Simulation summary

Task: estimate the r2SCAN+rVV10 result for Ti(OMe)4 adsorbed on bare Rh(111) (non-dissociative adsorption, θ = 1.01 nm⁻²).
Answer: shortest Ti-Rh bond length between adsorbate and surface 2.37 Å, shortest O-Rh bond length between adsorbate and surface 2.08 Å, largest Ti-O bond length change upon adsorption 0.205 Å and largest C-O bond length change upon adsorption 0.015 Å